Simulation summary

With r2SCAN+rVV10, we obtain for BiSbS2F2 (Pmn21) a formation energy of -1.37 eV/atom.

Calculations on LiBeP (P4/nmm) (+0.75% uniaxial strain along [001]) with LDA (VWN) yield an electron effective mass of 0.32 m_e.

With r2SCAN, we obtain for orthorhombic Cd5Se3Te2 (Imm2) a lowest optical phonon at the zone centre (negative if imaginary) of 30.26 cm⁻¹.

With PBEsol+U, we obtain for trigonal ZnCd5Se2Te4 (P3m1) a theoretical band gap of 0.28 eV.

With r2SCAN, we obtain for HfZrVN3 (P63mc) a volume of 10.8 Å³/atom.

Calculations on tetragonal RhIr (I41/amd) with PBEsol yield a resistivity times mean free path, ρλ (in the basal plane) of 3.964 10⁻¹⁶ Ω m² and a resistivity times mean free path, ρλ (along c) of 4.745 10⁻¹⁶ Ω m².

Calculations on tetragonal AlOsMn (P4/nmm) (uniaxial strain ∥ [100]: -1%) with HLE17 yield a density of states within about 0.2 eV of the Fermi level of 0.986 states/eV per atom.

Calculations on tetragonal In2SSe2 (I41md) with PBEsol (remark: without LO-TO splitting) yield a highest zone-center phonon of 338 cm-1.

With r2SCAN+rVV10, we obtain for tetragonal Cs2TeBr4I2 (I4/mmm) a formation energy of -1.38 eV/atom.

Calculations on orthorhombic Li3Na3TePo2 (Imm2) with r2SCAN (remark: doubtful) yield a hole mass (harmonic mean over directions) of 0.530 m_e.

With r2SCAN+D3(BJ), we obtain for rhombohedral KAcSe2 (R-3m) ((0001) plane strained biaxially by -3%, remaining dimensions unchanged) a theoretical smallest direct gap of 2.881 eV.

With PET-OMAD-S (machine-learned potential), we obtain for ScGaN2 (Cm) (remark: without LO-TO splitting) a highest zone-center phonon of 685 cm-1.